DFT results

We ran r2SCAN on rhombohedral VMo6 in R-3m and found that its imaginary dielectric function ε2 (interband only) at 0.5 eV is 31, its imaginary dielectric function ε2 (interband only) at 0.75 eV is 21, its imaginary dielectric function ε2 (interband only) at 1 eV is 28, its imaginary dielectric function ε2 (interband only) at 1.25 eV is 34, its imaginary dielectric function ε2 (interband only) at 1.5 eV is 37 and its imaginary dielectric function ε2 (interband only) at 2 eV is 29.
We ran r2SCAN on LaNi2Zn in R-3m and found that its imaginary dielectric function ε2 (interband only) at 0.5 eV is 88, its imaginary dielectric function ε2 (interband only) at 0.75 eV is 39, its imaginary dielectric function ε2 (interband only) at 1 eV is 23, its imaginary dielectric function ε2 (interband only) at 1.25 eV is 22, its imaginary dielectric function ε2 (interband only) at 1.5 eV is 27 and its imaginary dielectric function ε2 (interband only) at 2 eV is 20.
We ran r2SCAN on V2Ni9Pt in P4/mmm and found that its imaginary dielectric function ε2 (interband only) at 0.5 eV is 84, its imaginary dielectric function ε2 (interband only) at 0.75 eV is 105, its imaginary dielectric function ε2 (interband only) at 1 eV is 90, its imaginary dielectric function ε2 (interband only) at 1.25 eV is 58, its imaginary dielectric function ε2 (interband only) at 1.5 eV is 50 and its imaginary dielectric function ε2 (interband only) at 2 eV is 41.
When tetragonal Ta4CoNi in P4/mcc is calculated with r2SCAN, the imaginary dielectric function ε2 (interband only) at 3 eV is 19 and the imaginary dielectric function ε2 (interband only) at 5 eV is 13.
We ran r2SCAN on IrCu2Zn in P4/mmm and found that its imaginary dielectric function ε2 (interband only) at 0.5 eV is 20, its imaginary dielectric function ε2 (interband only) at 0.75 eV is 28, its imaginary dielectric function ε2 (interband only) at 1 eV is 33, its imaginary dielectric function ε2 (interband only) at 1.25 eV is 23, its imaginary dielectric function ε2 (interband only) at 1.5 eV is 23 and its imaginary dielectric function ε2 (interband only) at 2 eV is 23.
We ran r2SCAN on rhombohedral ZrNbC2 in R-3m and found that its imaginary dielectric function ε2 (interband only) at 3 eV is 15 and its imaginary dielectric function ε2 (interband only) at 5 eV is 11.
When trigonal Hf4CAs2N in P-3m1 is calculated with r2SCAN, the imaginary dielectric function ε2 (interband only) at 3 eV is 14 and the imaginary dielectric function ε2 (interband only) at 5 eV is 9.3.
When orthorhombic VCo2B4 in Immm is calculated with r2SCAN, the imaginary dielectric function ε2 (interband only) at 0.5 eV is 26, the imaginary dielectric function ε2 (interband only) at 0.75 eV is 26, the imaginary dielectric function ε2 (interband only) at 1 eV is 26, the imaginary dielectric function ε2 (interband only) at 1.25 eV is 28, the imaginary dielectric function ε2 (interband only) at 1.5 eV is 28 and the imaginary dielectric function ε2 (interband only) at 2 eV is 28.
We ran r2SCAN on tetragonal Hf2WNi in P4/mmm and found that its imaginary dielectric function ε2 (interband only) at 0.5 eV is 63, its imaginary dielectric function ε2 (interband only) at 0.75 eV is 52, its imaginary dielectric function ε2 (interband only) at 1 eV is 35, its imaginary dielectric function ε2 (interband only) at 1.25 eV is 27, its imaginary dielectric function ε2 (interband only) at 1.5 eV is 25 and its imaginary dielectric function ε2 (interband only) at 2 eV is 20.
We ran r2SCAN on Zr2NbRh5 in Pbam and found that its imaginary dielectric function ε2 (interband only) at 0.5 eV is 77, its imaginary dielectric function ε2 (interband only) at 0.75 eV is 50, its imaginary dielectric function ε2 (interband only) at 1 eV is 39, its imaginary dielectric function ε2 (interband only) at 1.25 eV is 32, its imaginary dielectric function ε2 (interband only) at 1.5 eV is 28 and its imaginary dielectric function ε2 (interband only) at 2 eV is 25.
When monoclinic Nb7P4 in C2/m is calculated with r2SCAN, the imaginary dielectric function ε2 (interband only) at 3 eV is 17 and the imaginary dielectric function ε2 (interband only) at 5 eV is 11.
When tetragonal Hf3NbPd2 in P4/mmm is calculated with r2SCAN, the imaginary dielectric function ε2 (interband only) at 3 eV is 9.9 and the imaginary dielectric function ε2 (interband only) at 5 eV is 11.